First-principles data

cubic Cu (space group No. 225), complex of an interstitial N atom and a substitutional S_Cu defect, 108-site supercell, 3.97 Å apart, sharing 1 host neighbour, N beside 6 Cu / r2SCAN (remark: not checked against measurements; may not be converged with the k-mesh) / binding energy (positive for attraction) -0.030 eV